DFT results

PBE predicts that F2 Li1 Mn2 N2 [Cm, No. 8] (remark: not the ground state) has a net magnetization of 1.0 Bohr magnetons per atom.